First-principles data

Within r2SCAN meta-GGA, Zn$_{3}$Pt$_{2}$Pd$_{3}$ (space group Immm) is found to have an ε$_{2}$^inter(0.5 eV) of 71, an ε$_{2}$^inter(0.75 eV) of 46, an ε$_{2}$^inter(1 eV) of 27, an ε$_{2}$^inter(1.25 eV) of 22, an ε$_{2}$^inter(1.5 eV) of 22 and an ε$_{2}$^inter(2 eV) of 22.
Within r2SCAN meta-GGA, MoGaGe (space group P3212) is found to have a cell volume per atom of 15 A^3/atom.
Y2Ni2Sn (space group Immm) was studied in r2SCAN meta-GGA, where its B$_{0}$ equals 97 GPa.
Within r2SCAN+rVV10, K$_{2}$RbCsI$_{4}$ (space group P2/m) is found to have an energy offset between the first and second valence bands of 0.00 eV.
Within r2SCAN meta-GGA, Zn$_{3}$La$_{2}$ (space group Fdd2) is found to have an ε$_{2}$^inter(0.5 eV) of 96, an ε$_{2}$^inter(0.75 eV) of 73, an ε$_{2}$^inter(1 eV) of 52, an ε$_{2}$^inter(1.25 eV) of 42, an ε$_{2}$^inter(1.5 eV) of 30 and an ε$_{2}$^inter(2 eV) of 20.
Within r2SCAN meta-GGA, Cr$_{4}$Cs$_{2}$O$_{13}$ (space group P2$_{1}$/c) is found to have a conduction-band effective mass at 15° from the c axis of 26 m_e.
VMgLa$_{2}$O$_{6}$ (space group P2$_{1}$/c) was studied in r2SCAN+U, where its out-of-plane (⊥ ab) electron effective mass m* equals 2.6 m_e, its conduction-band effective mass along b equals 4.8 m_e and its electron effective mass along a equals 4.9 m_e.
Within r2SCAN meta-GGA, Pt$_{2}$Pd$_{2}$Ni$_{5}$ (space group C2/m) is found to have a ρλ along the worst axis of 9.53 ×10⁻¹⁶ Ω m² and a charge-current spin polarization P$_{j}$ of 42 %.
Nb$_{8}$BaO$_{14}$ (space group Pbam) was studied in r2SCAN meta-GGA, where its net magnetic moment μ equals 0.0 μB/atom.
Ga$_{2}$Sc$_{6}$CO (space group Fm-3m) was studied in r2SCAN meta-GGA, where its Sc 3d PDOS per atom integrated over occupied states equals 1.8, its Sc 3d-band center vs. E$_{F}$ (occupied states) equals -2.31 eV, its Ga 4s PDOS per atom integrated over occupied states equals 1.3, its Ga 4s-band center vs. E$_{F}$ (occupied states) equals -6.65 eV, its Ga 4p PDOS per atom integrated over occupied states equals 2.9 and its Ga 4p-band center vs. E$_{F}$ (occupied states) equals -2.07 eV.
Within r2SCAN meta-GGA, SrLi$_{2}$Rb$_{2}$F$_{7}$ (space group C2/m) is found to have a saturation magnetization of 0.069 T.
MgPdAgGa (space group F-43m) was studied in r2SCAN meta-GGA, where its cell volume per atom equals 16 A^3/atom.